When diffusion of Pd along the (112̄2)[11̄00] symmetric tilt GB in hcp Ru is calculated with r2SCAN (remark: this method missed its lab check), the E(substitutional Pd) − E(most stable Pd state there) is 0.00 eV and the E(Pd_Ru + V_Ru pair) − E(most stable Pd state there) is 2.06 eV.